{"formula": "orthorhombic ordered Si0.5Ge0.125Sn0.375", "sg": "Pmm2, no. 25", "xc": "DFT-r2SCAN", "length of lattice vector a [Å]": 4.170, "b [Å]": 8.250, "c-axis length [Å]": 5.930, "mass density [g/cc]": 4.405, "mean distance to the closest neighbouring atom [Å]": 2.490, "minimum distance from Ge to its nearest neighbors [Å]": 2.468}
{"formula": "rhombohedral Hg2Zn3SSe4", "sg": "R3m, no. 160", "case": "ε_biax = +2.4% in the (11-20) plane", "xc": "DFT-PBEsol", "strain energy E_s [meV/atom]": 8.727, "average in-plane stress (σ_xx + σ_yy)/2 (tensile > 0) [GPa]": 2.393}